cubic Y2O3 (Ia-3)
functional: DFT-HSE06
E_f: -3.7 eV/atom
expt.: formation enthalpy = -1905.3 kJ/mol (298 K)

rock salt yttrium monosulfide
functional: DFT-r2SCAN
E_f: -2.3 eV/atom

SrAg4Cd (No. 187)
functional: DFT-PBEsol
E_f: -0.2 eV/atom

Cu3GaS4 (No. 121)
functional: DFT-r2SCAN
E_f: -0.5 eV/atom

lead dioxide (No. 62)
functional: r²SCAN+rVV10
E_f: -1.0 eV/atom
expt.: PbO2 (P42/mnm): formation enthalpy = -276.65 kJ/mol, or -0.95576 eV/atom (298 K)

Cs2GeSe3 (No. 12)
functional: r²SCAN+rVV10
E_f: -1.1 eV/atom

YMo16O44 (P1)
functional: r²SCAN+U
E_f: -2.0 eV/atom

alpha-zinc pyrovanadate (No. 15)
functional: r²SCAN+rVV10
E_f: -2.3 eV/atom

CuCd2InS4 (I-42m)
functional: DFT-HSE06
E_f: -0.7 eV/atom

MAX-phase Ti2GeC
functional: DFT-r2SCAN
E_f: -0.9 eV/atom

Zr6MnZn5 (P4/mmm)
functional: DFT-r2SCAN
E_f: -0.3 eV/atom

Ta4SnC2 (No. 63)
functional: DFT-r2SCAN
E_f: -0.3 eV/atom

TbMgPd (No. 189)
functional: DFT-r2SCAN
E_f: -0.7 eV/atom

Na2SiSe3 (No. 36)
functional: DFT-r2SCAN
E_f: -1.0 eV/atom

Mg3ReH7 (P63/mmc)
functional: DFT-r2SCAN
E_f: -0.3 eV/atom

Ge(TeO3)2 (No. 14)
functional: HSEsol
E_f: -1.3 eV/atom

CaSc2Te4 (C2/m)
functional: DFT-r2SCAN
E_f: -1.6 eV/atom

Mn3Fe2 (No. 166)
functional: DFT-r2SCAN
E_f: 0.2 eV/atom

cubic aluminum nitride (No. 216)
functional: DFT-r2SCAN
E_f: -1.6 eV/atom
expt.: AlN (P63mc): formation enthalpy = -318 kJ/mol (298.15 K)

CaAl2Si2-type BaCd2As2 (P-3m1)
functional: DFT-r2SCAN
E_f: -0.8 eV/atom

Sc2TiO5 (Pnma)
functional: DFT-r2SCAN
E_f: -3.6 eV/atom

RhTh2Br2 (No. 166)
functional: HSE06+D3
E_f: -1.4 eV/atom

La3InS6 (No. 148)
functional: r²SCAN+rVV10
E_f: -2.0 eV/atom

Ba4P (No. 43)
functional: DFT-r2SCAN
E_f: -0.6 eV/atom